DFT results

Formula, System, Functional, Remark, Result
"anatase TiO₂:Ga,Sb (4 Ga and 4 Sb at Ti sites, 8-formula-unit cell)", "lowest-energy config. found, stress = 0, SG P2/c", r²SCAN+rVV10, not checked against measurements, average Ga–ligand bond length 1.973 Å; shortest nearest-neighbour bond length at Ga sites 1.942 Å; effective co-ordination number of gallium 5.9; maximum atomic displacement of Ga relative to its ideal position 0.08 Å; average Sb–ligand bond length 1.984 Å; shortest nearest-neighbour bond length at Sb sites 1.945 Å
the 180° domain wall on (10-10) in wurtzite GaN, "the zigzag inversion boundary IDB*, at -2% biaxial strain across the polar axis", r²SCAN+rVV10, -, "average length of the bonds formed by Ga within a ferroelectric domain 1.925 Å; mean Ga bond length at the domain wall 1.917 Å; Ga mean bond length (moving domain wall, transition state) 1.908 Å"
180° ferroelectric domain wall lying in the (10-10) plane of wurtzite Ga₀.₉₅₄B₀.₀₄₆N, "zigzag inversion domain wall IDB*, one random distribution of the alloying elements, 216 sites in the model", r²SCAN+rVV10, -, average length of the bonds formed by Ga within a ferroelectric domain 1.942 Å; average length of the bonds formed by B within a ferroelectric domain 1.653 Å; mean Ga bond length at the domain wall 1.936 Å; mean B bond length at the domain wall 1.645 Å